Calculated properties

ZrRhSbSe5 in Pm was studied in r²SCAN+rVV10, where its density equals 6.41 g/cm3, its energy relative to competing phases equals 42 meV/atom, its energy of cohesion equals 4.36 eV atom⁻¹ and its density of states at the Fermi level equals 0.13 per eV per atom.